Calculated properties

According to PBE, O13Sb6 (space group #8) has a volume of 15.3 Å³/atom.
At the PBE level, BiK2Tl (space group #186) shows a density of 4.90 g/cm³, a cohesive energy of 1.84 eV/atom and a states at Fermi level of 0.31 per eV per atom.